Computed values

Sc-doped antipolar orthorhombic Pbca Hf0.5Zr0.5O2 with 6.25% Sc on the cation sites and 1.56% charge-compensating O vacancies on the O sites, film constrained in plane to the (001) net of the polar phase, biaxially strained by +1%, own lowest-energy orientation, alloy modeled by one Hf15Zr15Sc2O63 SQS
functional: r²SCAN+rVV10
remark: not checked against measurements
shortest pseudocubic lattice parameter: 4.981 Å
middle pseudocubic lattice parameter: 5.090 Å
longest pseudocubic axis: 5.293 Å

antipolar orthorhombic (Pbca) HfO2 with Sr on 3.12% of the cation sites and compensating vacancies on 1.56% of the O sites, clamped to the polar phase's (111) plane at -1% biaxial strain, in its own lowest orientation, one quasi-random Hf31SrO63 cell
functional: DFT-PBEsol
remark: not checked against measurements
shortest pseudocubic lattice parameter: 4.989 Å
middle pseudocubic lattice parameter: 5.055 Å
longest pseudocubic axis: 5.215 Å

Y,Nb-codoped polar orthorhombic ZrO2 (Pca2₁) with 6.25% Y and 6.25% Nb on the cation sites, film constrained in plane to the (001) net of the polar phase, biaxially strained by -2%, own lowest-energy orientation, alloy modeled by one Zr28Y2Nb2O64 SQS
functional: DFT (LDA)
remark: not checked against measurements
shortest pseudocubic lattice parameter: 4.923 Å
middle pseudocubic lattice parameter: 5.112 Å
longest pseudocubic axis: 5.237 Å

polar orthorhombic (Pca21) ZrO2 with Ca on 3.12% of the cation sites and compensating vacancies on 1.56% of the O sites, clamped to the polar phase's (001) plane at -1% biaxial strain, in its own lowest orientation, one quasi-random Zr31CaO63 cell
functional: r²SCAN+rVV10
remark: not checked against measurements
shortest pseudocubic lattice parameter: 5.014 Å
middle pseudocubic lattice parameter: 5.137 Å
longest pseudocubic axis: 5.220 Å